DFT results

r2SCAN run on Ni5B3 (space group P4/ncc) finished: theoretical density = 7.91 g/cm^3, decomposition energy ΔE_d (compound minus competing phases) = 32 meV atom⁻¹, cohesive energy = 5.48 eV per atom, N(E_F) = 0.36 per eV per atom
r2SCAN run on MnFe3Al8 (space group P4_2/mnm, no. 136), without spin polarization finished: theoretical density = 4.82 g/cm^3, cohesive energy = 4.03 eV per atom, N(E_F) = 0.522 per eV per atom